Simulation summary

| crystal | space group | system | functional | remark | result |
|---|---|---|---|---|---|
| zinc-blende SiC | - | substitutional Na impurity at the C site | r²SCAN with HSE06 band edges | an unsure finite-size correction | transition level above valence band (+3/+2) 1.07 eV; transition level below conduction band (+3/+2) 1.16 eV |
| alpha-quartz SiO2 | - | O vacancy, total magnetic moment 1 μB for q = +1 and 0 μB for q = 0, metastable configuration at q = 0 | HSE | one charge is never the lowest (negative U) | transition level above valence band (+1/0) 4.95 eV; transition level below conduction band (+1/0) 2.87 eV |
| C | Fd-3m | Ti on C's site | r²SCAN with HSE06 band edges | less sure for a partly filled d or f shell; the host's gap may be too narrow; this method missed its lab check | transition level above valence band (+1/0) 0.30 eV; transition level below conduction band (+1/0) 5.00 eV; transition level above valence band (0/-1) 4.24 eV; transition level below conduction band (0/-1) 1.05 eV |
| ZnInGaO4 | R3m | Ir on Ga's site | DD-RSH-CAM | spin-orbit coupling matters here, and is left out; not converged with the cell's size; less sure for a partly filled d or f shell; a charge may not be stable; the carriers may be the host's own; the host's gap may be too wide | transition level above valence band (+4/+3) 0.24 eV; transition level below conduction band (+4/+3) 4.23 eV |